| formula | space group | case | method | remark | result |
|---|---|---|---|---|---|
| hexagonal SrCu2Al | P6_3/mmc, #194 | - | DFT (PBEsol) | - | C33 84.65 GPa; C44 13.67 GPa; ν_VRH 0.296; longitudinal wave velocity of the polycrystalline aggregate 4.414 km s⁻¹; aggregate shear-wave velocity V_S 2.377 km s⁻¹; Debye temperature Θ_D from the average sound velocity 288.0 K |
| rhombohedral Bi3SbSe2Te4 | R3m, #160 | +0.75% uniaxial strain along [1-100] | rVV10 | without LO-TO splitting | top zone-centre optical mode 158 cm^-1 |
| tetragonal GaAl2As3 | I-4m2, #119 | - | GW (G0W0 from r2SCAN) | - | calculated E_g^dir 2.274 eV |
| tetragonal Rh3PtAl4 | P4/mmm, #123 | - | BEEF-vdW | - | volume per atom 13.9 Å³/atom |
| trigonal ZrAg5O3 | P31m, #157 | - | optB88-vdW+SOC | - | mean density of states in a window of roughly ±0.2 eV centred on E_F 0.154 states/eV per atom |
| triclinic CdZnI3Br | P1, #1 | - | r2SCAN+D3(BJ) | - | formation energy -0.96 eV atom⁻¹ |
| tetragonal IrNiCu | I4mm, #107 | on the lattice of CoNiCu | HISS | - | calculated band-gap energy 0.00 eV |
| Ir5Pt3 | P4/mmm | at 7.5 GPa | r2SCAN meta-GGA | - | volume per atom 14.3 Å³/atom |
| monoclinic BiSbTe3 | Cm, #8 | - | PET-OMAD-S+D3(BJ) (machine-learned potential) | - | bulk elastic modulus 38 GPa |
| Mg2GeSiN4 | I-4 | - | B3PW91 | - | calculated band-gap energy 5.19 eV |
| rhombohedral In2CO | R-3m, #166 | - | DFT (PBEsol) | - | lowest q = 0 optical phonon frequency ν_opt (minus sign if imaginary) 47.81 cm^-1 |
| rock-salt calcia | Fm-3m, #225 | +1.6% biaxial strain in the (111) plane | SevenNet-l3i5 (machine-learned potential) | - | energy relative to the unstrained structure 4.810 meV/atom; average in-plane stress (σ_xx + σ_yy)/2 (tensile > 0) 3.328 GPa |